Simulation summary

Al3BN4 in Cm, #8 by AFQMC on cohesion (against r2SCAN) => correction by AFQMC to the cohesive energy 0.01 eV per atom
BaAg2Se2 in P-3m1 by AFQMC on cohesion (against r2SCAN+rVV10) => correction by AFQMC to the cohesive energy -0.26 eV per atom
K2P in R-3m by AFQMC on cohesion (against r2SCAN) => correction by AFQMC to the cohesive energy 0.01 eV per atom
AgAl3As2Se2 in P-4m2, #115 by AFQMC on cohesion (against r2SCAN) => correction by AFQMC to the cohesive energy 0.05 eV per atom
NaBeP in P6_3/mmc, #194 by AFQMC on cohesion (against r2SCAN) => correction by AFQMC to the cohesive energy -0.06 eV per atom
CsNbN2 in Fd-3m, #227 by AFQMC on cohesion (against r2SCAN) => correction by AFQMC to the cohesive energy 0.14 eV per atom
Sr3SnS4 in Pmmm, #47 by AFQMC on cohesion (against r2SCAN) => correction by AFQMC to the cohesive energy 0.04 eV per atom
K2TeS4 in P1, #1 by AFQMC on cohesion (against r2SCAN+rVV10) => correction by AFQMC to the cohesive energy -0.09 eV per atom
CaP2 in Pna2_1, #33 by AFQMC on cohesion (against r2SCAN) => correction by AFQMC to the cohesive energy -0.08 eV per atom
Li4WO5 in I4 by AFQMC on cohesion (against r2SCAN) => correction by AFQMC to the cohesive energy 0.03 eV per atom
LiAs (lithium monoarsenide) in P2_1/c, #14 by AFQMC on cohesion (against r2SCAN) => correction by AFQMC to the cohesive energy 0.05 eV per atom
InGeO3 in P-31m, #162 by AFQMC on cohesion (against r2SCAN) => correction by AFQMC to the cohesive energy 0.04 eV per atom